Computed values

Formula  Symmetry  Case  Functional  Remark  Result
otherwise clean (11-20)-oriented GaN surface  -  reaction H2(g) + C2H5* → H* + C2H6(g) (exchange with a surface group; the molecule's H atom bonds to the surface group's C atom, and the rest of the molecule stays on the surface) at a surface Ga atom, a neighbouring N bears H, 1.14 nm² cell  HSE06-D3(BJ)//r2SCAN+rVV10  not checked against measurements  pre-reaction adsorption energy, negative when bound -0.21 eV; E_rxn (separated products vs. separated reactants) 0.32 eV; energy change from the separated reactants to the separated products, at the energetically preferred site found -0.27 eV; reaction energy ΔE, separated reactants → adsorbed products (before desorption) -0.14 eV
MgZn3Se4  P-43m  Mo dopant on a Zn site (Mo_Zn), an ordered alloy, in the growth that favours it most, with chemical potentials relative to the elements of 0 eV for Mo and -0.58 eV for Zn  r2SCAN with HSE06 band edges  an unsure finite-size correction; not checked against measurements  defect formation energy at the valence band maximum (q = +3) 0.46 eV
rhombohedral BaTiO3  -  Ir dopant on a Ti site (Ir_Ti), in the growth that favours it most, with chemical potentials relative to the elements of 0 eV for Ir and -7.78 eV for Ti  r2SCAN with HSE06 band edges  not checked against measurements  defect formation energy at the valence band maximum (q = +4) -4.60 eV; defect formation energy at the valence band maximum (q = +3) -4.13 eV; defect formation energy at the valence band maximum (q = +2) -3.36 eV; defect formation energy at the valence band maximum (q = +1) -1.61 eV; defect formation energy at the valence band maximum (q = 0) 0.32 eV; defect formation energy at the valence band maximum (q = -1) 2.26 eV
orthorhombic HfO2(100) on amorphous SiO2  -  Hf atom (bonded to 7 O at 2.00 to 2.30 Å; 3.0 Å from the defect's centre; 1.1 Å into the orthorhombic HfO2 from the interface) at interstitial H (charge +1; 1.4 Å into the amorphous SiO2 from the interface) in a stack  PBEsol ΔSCF on HSE06 geometries  atoms' shifts narrowly missed their lab check; one small model of the interface; the frozen core made Hf's shifts 21% too large in test molecules  Hf 4f binding energy shift with respect to the same atom without the defect 0.56 eV; Hf 4f ΔBE, initial-state part (with defect minus without, same atom) 0.59 eV; Hf 4f ΔBE, final-state part (with defect minus without, same atom) -0.03 eV
the gas-phase insertion MoI4 + SiH2 → Mo(SiH2I)I3  -  -  CCSD(T)//ωB97X-D3(BJ)  the same calculation in ωB97M-V missed its lab check on transition metals' reaction enthalpies; the bond is only partly broken in the product  Δ_rH(298 K) -205.4 kJ mol⁻¹
amorphous indium gallium zinc oxide with an atomic ratio of In:Ga:Zn = 2:3:1  -  nearest metal to an H on metal at interstitial H (charge -1)  LAK ΔSCF on r2SCAN geometries  not checked against measurements; a learned potential made the glass; without the cell's charged background, about 0.2 eV higher per unit of positive charge; some sites include a lasting rearrangement of the glass; most sites probably have a lower form  ΔE_B(Zn 2p) relative to the Zn average in the defect-free film (mean of 6 sites where the atom is Zn) -0.03 eV; Zn 2p BE shift vs. the defect-free film's Zn mean (lowest of 6 Zn sites) -0.40 eV; E_b(Zn 2p, highest of 6 Zn sites) − E_b(Zn 2p, defect-free film mean) 0.65 eV; ΔBE(Zn 2p) vs. the defect-free film's Zn mean, avg. of the 3 sites bonded to 3 O + 1 H 0.24 eV; ΔBE(Zn 2p) vs. the defect-free film's Zn mean, avg. of the 3 sites bonded to 4 O + 1 H -0.30 eV
Cr_i in amorphous InGaZnO4  -  charge +3, mean over cells  r2SCAN+rVV10 on r2SCAN geometries  not checked against measurements; a learned potential made the glass  migration barrier over 10 Å from the lowest-energy site 3.31 eV
cuprite Cu2O  -  interstitial Pd diffusion, path: the lowest for long-range travel, charge 0  DD-r2SCAN  a rival form or path lies close; not checked against measurements  pressure derivative of the migration barrier, dE_m/dP -2.5 Å3; minimum ∂E_m/∂ε_biax over orientations, (001) plane, tensile strain positive -53 meV/%; biaxial strain sensitivity of the activation energy for migration, (001) plane, tension positive, signed maximum over orientations 36 meV/%; lower limit over orientations of the slope of hopping barrier versus tensile strain, uniaxial loading along [110] -66 meV/%; upper limit over orientations of the slope of hopping barrier versus tensile strain, uniaxial loading along [110] 37 meV/%
As2Se3  C2/m  interstitial Au (Au_i), in the growth that favours it most, with chemical potentials relative to the elements of -0.06 eV for Au  r2SCAN+rVV10 with HSE06 band edges  a lower state may be missing; the defect may not keep this charge in a larger cell; not checked against measurements  defect formation energy at the valence band maximum (q = +2) 0.89 eV
Si-substituted Hf0.25Zr0.75O2 with the tetragonal P42/nmc structure and an Si cation fraction of 6.25%  -  stress-free, one quasi-random Zr23Hf7Si2O64 cell  r2SCAN+rVV10  -  ECN of O 3.0; average first-shell bond length of O 2.075 Å
one N atom on suspended 1H-WS2 monolayer with a closest-spaced top–bottom pair of S vacancies  -  -  r2SCAN+rVV10  bonds of the sheet break open; only between two bound sites, not for getting free; leaving the opening costs more  ΔE_ZPE for permeation through the sheet, starting from the adsorption site -0.03 eV
the reaction Mo(PF3)5* → Mo(PF3)4* + PF3* on Si-terminated Mo5Si3(110)  -  -  r2SCAN+rVV10//rev-vdW-DF2  this method puts whole depositions too far uphill  reaction energy relative to isolated adsorbed species, without coadsorbate interactions -1.20 eV